First-principles data

Sr2Y2AgAuSe6 (space group Amm2, orthorhombic) by WC (remark: doubtful: it includes the strain energy of another functional's geometry) => alloy formation enthalpy from the Cmcm parent compounds SrYAgSe3 and SrYAuSe3 -0.404 meV per atom